Computed values

[G0W0@HSE06] MoBO3 in R-3c, #167, start: HSE06: G0W0 quasiparticle band gap with an HSE06 starting point = 4.02 eV, minimum spin-conserving direct band gap (HSE06+G0W0) = 4.19 eV, energy separation between spin-up and spin-down conduction band minima from one-shot GW on HSE06 = 0.00 eV, VBM spin splitting (G0W0, HSE06 starting point) = 0.00 eV
[G0W0@HSE06] WBO4 in I41/amd, #141, start: HSE06: G0W0 quasiparticle band gap with an HSE06 starting point = 2.21 eV, minimum spin-conserving direct band gap (HSE06+G0W0) = 2.97 eV, energy separation between spin-up and spin-down conduction band minima from one-shot GW on HSE06 = 0.00 eV, VBM spin splitting (G0W0, HSE06 starting point) = 0.00 eV